Simulation summary

MgZrPd2 in Cmmm (+4.5% biaxial strain in the (100) plane) was studied in r²SCAN (remark: doubtful), where its cell volume per atom equals 17.9 Å³/atom.
ordered Sn0.6Ge0.4 in Imm2 (-1.5% [001] uniaxial strain) was studied in GGA-PBEsol, where its cell volume per atom equals 29.5 Å³/atom.